formula & symmetry & case & functional & remark & substitution energy E$_{sub}$ [eV] \\
\hline
trigonal Ti$_{10}$Sn$_{7}$ & P$\bar{3}$1m & substitutional Mo impurity at the Ti site (14-fold site), 1 in 20 & HSE & - & 0.62 \\
cubic Hf$_{3}$Zn$_{3}$N & Fd$\bar{3}$m & substitutional Ag impurity at the Zn site (6-fold site), 1 in 12 & GGA-PBEsol & - & 0.30 \\
rhombohedral Ca$_{2}$LaAl$_{9}$ & R$\bar{3}$m & substitutional Sr impurity at the Ca site, 1 in 8 & r²SCAN & - & 0.28 \\
monoclinic Au$_{5}$Ag$_{2}$Zn$_{5}$ & C2/m & substitutional Pd impurity at the Au site (next to 4 Ag, 2 Au and 6 Zn), 1 in 15 & HSE & - & -0.78 \\
ilmenite-type ZnSiO$_{3}$ & - & substitutional Na impurity at the Zn site, 1 in 8 & DFT-LDA & doubtful: it includes the strain energy of another functional's geometry & 1.65 \\
1T-NbS$_{2}$ & - & substitutional Se impurity at the S site, 1 in 18 & r2SCAN+D3(BJ)-ATM & - & 0.45 \\
Ti2InN & P63/mmc & Pd substituting for Ti, 1 in 16 & HSE & doubtful: it includes the strain energy of another functional's geometry & 1.80 \\
tetragonal Fe$_{5}$Co & P4/mmm & substitutional Cu impurity at the Co site, 1 in 4 & PET-OMat-S (machine-learned potential) & - & 0.79 \\
rhombohedral Sc$_{4}$Rh$_{2}$Ga & R$\bar{3}$m & substitutional Al impurity at the Ga site, 1 in 4 & PET-MAD-S 1.6 (machine-learned potential) & - & 0.44 \\
ScInS2 & R-3m & Cd substituting for In, 1 in 7 & GGA-PBEsol & doubtful: the cell's symmetry or starting geometry may have kept it from a lower structure & 0.70 \\
monoclinic SrHfP$_{2}$O$_{8}$ & C2/m & substitutional As impurity at the P site, 1 in 6 & GGA-PBEsol & - & 4.01 \\
monoclinic Ta$_{3}$Si$_{5}$C$_{8}$ & Pm & substitutional Sb impurity at the Si site (site 4 of 5), 1 in 10 & PET-OMAD-S (machine-learned potential) & - & 2.92 \\
monoclinic Sc$_{3}$In$_{2}$AlN$_{6}$ & P2/m & substitutional Pb impurity at the In site, 1 in 4 & r2SCAN+SOC & - & 2.87 \\
trigonal HgZn$_{3}$Se$_{2}$Te$_{2}$ & P3m1 & substitutional Bi impurity at the Se site (next to 4 Zn), 1 in 8 & HSE & doubtful: it includes the strain energy of another functional's geometry & 2.73 \\
rhombohedral Sc$_{2}$GeSe$_{4}$ & R3m & substitutional S impurity at the Se site (site 1 of 4), 1 in 16 & r²SCAN & doubtful: it includes the strain energy of another functional's geometry & 0.04 \\
Ca2PtNiN & P4/mmm & Sn substituting for Pt, 1 in 6 & PET-OMAD-S (machine-learned potential) & - & 0.70 \\
cubic MnGa$_{12}$ & Im$\bar{3}$ & substitutional Cu impurity at the Mn site, 1 in 4 & GGA-PBEsol & doubtful & 0.49 \\
hexagonal MgCu$_{2}$ & P6$_{3}$/mmc & substitutional Ag impurity at the Mg site, 1 in 12 & GGA-PBEsol & - & 0.40 \\
trigonal SnGeSi$_{10}$ & P3m1 & substitutional As impurity at the Si site (site 9 of 10), 1 in 40 & GGA-PBEsol & - & 0.45 \\
monoclinic YbAu$_{4}$ & C2/m & substitutional Li impurity at the Au site, 1 in 24 & HSE & doubtful: it includes the strain energy of another functional's geometry & -0.52 \\
hexagonal TaMoS$_{4}$ & P$\bar{6}$m2 & substitutional As impurity at the S site (next to 3 Mo), 1 in 16 & optB88-vdW & - & 2.10 \\
Hf3Si & Pm-3n & Sc substituting for Hf, 1 in 24 & rev-vdW-DF2 & doubtful: it includes the strain energy of another functional's geometry & -0.12 \\
monoclinic Pd$_{2}$InO$_{4}$ & C2/c & substitutional Sn impurity at the In site, 1 in 4 & GGA-PBEsol & - & -0.79 \\
cubic Laves phase TiCo$_{2}$ & - & substitutional Pb impurity at the Ti site, 1 in 8 & DFT-LDA & doubtful: it includes the strain energy of another functional's geometry & 2.06 \\
trigonal HfZrCTe & P$\bar{3}$m1 & substitutional W impurity at the Hf site, 1 in 8 & r2SCAN+SOC & doubtful: it includes the strain energy of another functional's geometry & 2.93 \\
monoclinic NbTe2 & C2/m & Mg substituting for Nb (site 2 of 2), 1 in 9 & GGA-PBEsol & - & 1.20 \\
orthorhombic Cu$_{2}$GeS$_{3}$ & Imm2 & substitutional Sb impurity at the S site (next to 3 Cu and 1 Ge), 1 in 15 & MS-PBEl & doubtful: it includes the strain energy of another functional's geometry & 1.67 \\
Zr2Pt2GaAl & P-6m2 & Hg substituting for Ga, 1 in 6 & GGA-PBEsol & doubtful & 0.93 \\
CuGaBr4 & I-4 & Te substituting for Br, 1 in 20 & N12 & doubtful: it includes the strain energy of another functional's geometry & 1.65 \\
orthorhombic Mo$_{5}$CrC$_{6}$ & Imm2 & substitutional P impurity at the C site (next to 1 Cr and 5 Mo), 1 in 12 & GGA-PBEsol & - & 0.53 \\
monoclinic Cu₂HgSnSSe₃ & No. 8 & Cl_Se center (site 1 of 2), 1 in 12 & PET-MAD-S 1.6 (machine-learned potential) & - & -0.06 \\
In3AlPAs3 & Pmm2 & Ga substituting for Al, 1 in 4 & HSE & doubtful: it includes the strain energy of another functional's geometry & 0.44 \\